| formula | space group | system | theory | remark | total energy with respect to the I-42m-ordered phase [meV atom⁻¹] |
|---|---|---|---|---|---|
| Ag2NaPS4 | No. 113 | - | DFT-PBE | doubtful: it includes the strain energy of another functional's geometry | 44.04 |
| Hf3ZrO8 | Pmm2 | - | PW91 | doubtful: it includes the strain energy of another functional's geometry | -0.107 |
| Al2BiLaO6 | No. 125 | - | DFT (LDA) | doubtful: it includes the strain energy of another functional's geometry | 3.862 |
| Al4PAs3 | Pmm2 | - | DFT-PBE | - | 0.765 |
| Zn3CaO4 | No. 42 | I-4 order | RPBE | - | -0.001 |
| Zn4Se2TeS | Pmm2 | - | DFT-PBEsol | - | 4.291 |
| HgCu2SiTe4 | No. 5 | - | PET-OMat-S+D3(BJ) (machine-learned potential) | - | 21.05 |